Within r²SCAN ΔSCF on r²SCAN+rVV10 geometries, an N atom (in C6H19AlN3; bonded to 2 C and Al; one of 2 alike) of reacted Al(NMe2)3 (turned into C6H19AlN3 (with H from the slab, on Si)) on Si(100)-(2×1), with one H on each dimer atom (coverage 0.85 per nm²) (remark: not checked against measurements; other products may be lower) is found to have a N 1s binding energy shift relative to N bonded to 2 C and Al in gas-phase Al(NMe2)3 of -1.10 eV, an initial-state part of the N 1s shift (relative to N bonded to 2 C and Al in gaseous Al(NMe2)3) of 0.16 eV and a final-state (screening) part of the N 1s shift (relative to N bonded to 2 C and Al in gaseous Al(NMe2)3) of -1.26 eV.